Calculated properties

When cleavage fracture on (001) planes in nickel monosilicide [Pnma] (MnP structure, setting with c > a > b, interlayer spacing 0.93 Å at the cut, Si termination on both surfaces) is calculated with r2SCAN meta-GGA, the unrelaxed E_sep (opening δ = 1.4 Å) is 3.271 J m⁻², the unrelaxed E_sep (opening δ = 1.9 Å) is 3.874 J m⁻², the unrelaxed E_sep (opening δ = 2.6 Å) is 4.186 J m⁻², the unrelaxed E_sep (opening δ = 3.6 Å) is 4.332 J m⁻² and the decohesion energy for complete rigid separation is 4.390 J m⁻².
We ran r2SCAN+rVV10 on a tetragonal PbTiO3(001) thin film (space group P4mm) with iridium (001) top and bottom electrodes shorted together (17 cation planes thick, ending in PbO, fcc Ir strained to fit the film, abrupt single-domain model, planes counted from the interface that the polarization points away from) (remark: not checked against measurements) and found that its mean cation Bader charge q_Bader in cation plane 1 is 1.41 e, its mean cation Bader charge q_Bader in cation plane 2 is 2.28 e, its mean cation Bader charge q_Bader in cation plane 3 is 1.42 e, its mean cation Bader charge q_Bader in cation plane 4 is 2.28 e, its mean cation Bader charge q_Bader in cation plane 5 is 1.42 e and its mean cation Bader charge q_Bader in cation plane 6 is 2.28 e.
When Sr-site-substituted SrTiO3 in the perovskite structure (4 Ca per 8 f.u.) (one quasi-random cell, (001) film clamped to the lattice of LaNiO3, space group Pm) is calculated with r2SCAN+rVV10 (remark: not checked against measurements; for one orientation of the dopants), the O contribution to the valence band maximum is 0.97 and the CBM Ti fraction is 0.94.
We ran ωB97M-V//ωB97X-D3(BJ) on the gas-phase ion-pair formation e⁻ + SiMe2Br2 → SiMeBr2⁺ + CH3⁻ + e⁻ (remark: not checked against measurements) and found that its thermodynamic energy threshold E_thr at 0 K is 10.96 eV.